{"formula": "Rh (311) surface", "case": "9.1 Å thin film", "xc": "DFT (PBEsol)", "surface energy γ [J/m^2]": 2.88}
{"formula": "fluorite-type CoSi2 (111) surface", "sg": "No. 225", "case": "15.3 Å thin film", "xc": "WC", "average DOS within approximately ±0.2 eV of the Fermi level [states/eV per atom]": 0.450}
{"formula": "WMo6", "sg": "C2/m", "case": "(110) surface, 8.7 Å film", "xc": "WC", "average DOS within approximately ±0.2 eV of the Fermi level [states/eV per atom]": 0.941}
{"formula": "ordered AlAs0.75Sb0.25", "sg": "No. 25", "xc": "PET-MAD-S 1.6 (machine-learned potential)", "E_f [eV per atom]": -0.50}
{"formula": "Ga2TeSe", "case": "sheet", "xc": "DFT (PBEsol)", "average in-plane Young's modulus of the sheet [N/m]": 63.43}
{"formula": "Nb2CP MAX phase", "case": "Zr incorporated on the Nb sublattice (Zr_Nb), 1/16 substitution", "xc": "DFT (PBEsol)", "average DOS within approximately ±0.4 eV of the Fermi level [states/eV per atom]": 0.322}
{"formula": "rutile (TiO2)", "xc": "DFT (PBE)", "E_f [eV per atom]": -3.04, "experiment": "formation enthalpy -945 kJ/mol, or -3.26 eV/atom (rutile, 298 K)"}
{"formula": "ordered Cs0.25K0.75Cl", "sg": "No. 229", "xc": "DFT-LDA", "effective mass of electrons [mₑ]": 0.39}
{"formula": "Ti2BiNaO6", "sg": "No. 146", "case": "neutral Bi-on-Ti antisite (Bi_Ti) (6-fold site), 40-atom supercell", "xc": "r2SCAN meta-GGA", "net spin magnetisation per cell [μB]": 1, "maximum atom-resolved spin moment [μB]": 0.146}
{"formula": "ZnCdMgO3", "sg": "No. 8", "case": "neutral interstitial H atom (H_i), pure-element reservoirs, 36-atom supercell", "xc": "r2SCAN meta-GGA", "defect formation energy [eV]": 0.88}
{"formula": "Si2CGe", "sg": "No. 25", "case": "N incorporated on the C sublattice (N_C), 1/8 substitution", "xc": "vdW-DF-cx", "remark": "doubtful: it includes the strain energy of another functional's geometry", "ΔE_sub [eV]": -0.88}
{"formula": "BiSbSeTe2", "sg": "No. 160", "xc": "PET-OMat-S+D3(BJ) (machine-learned potential)", "incompressibility [GPa]": 44}
{"formula": "TaNbN2", "sg": "P-6m2", "case": "neutral N vacancy, 36-atom cell, from the pure elements", "xc": "SevenNet-0 (machine-learned potential)", "defect formation energy [eV]": 3.36}
{"formula": "Sn2Sb2Te5", "sg": "R3m", "case": "Mg substituting for Sb (site 1 of 2), 25% Mg", "xc": "r2SCAN+rVV10", "lattice parameter a [Å]": 4.296, "c [Å]": 54.44, "avg. dopant–NN distance (6 neighbors) [Å]": 2.968, "ΔV_atom/V_atom [%]": -2.719}
{"formula": "A15 Mo3Ga", "sg": "Pm-3n", "xc": "DFT (PBE)", "average DOS within approximately ±0.4 eV of the Fermi level [states/eV per atom]": 0.445}
{"formula": "CoNiSi4", "sg": "P4/mmm", "case": "(101) surface, 6.2 Å film", "xc": "PBE+rVV10L", "remark": "doubtful: it includes the strain energy of another functional's geometry", "surface energy γ [J/m^2]": 1.53}